Compound & System & Theory & Remark & Initial-state chemical shift of the Zn 1s binding energy from its mean in the defect-free film [eV] & Initial-state Zn 1s core-level shift (CLS) from the same atom's binding energy in the pristine structure [eV] \\
\hline
amorphous InGaZnO4 (cooled at 270 K/ps) & Zn atom (bonded to 4 O; 3.02 Å from the defect) at interstitial H (charge -1; as a hydroxyl; nearest metals Ga at 2.3 Å, Ga at 2.6 Å, In at 2.9 Å, Ga at 2.9 Å and Zn at 3.0 Å) & r2SCAN & not checked against measurements; a learned potential made the glass; metals trap two of the electrons, and in HSE06 such forms are almost never as stable as charge +1; includes a lasting rearrangement of the glass; without the cell's charged background, about 0.2 eV higher per unit of positive charge; with the core hole its sign may differ & -0.19 & -0.34 \\